First-principles data

Within PBEsol (partly with r²SCAN force constants) + T-matrix, a Hf(C) center in 4H-SiC (4H polytype, hexagonal (h) C site, charge +2, Hf relaxed off the site, like an interstitial beside a vacancy) (remark: not checked against measurements; the defect's scattering is probably a little low; a weak resonance can come from the cell's size; from a small supercell, whose images affect the defect strongly) is found to have a resonant phonon-scattering frequency of 3.2 THz.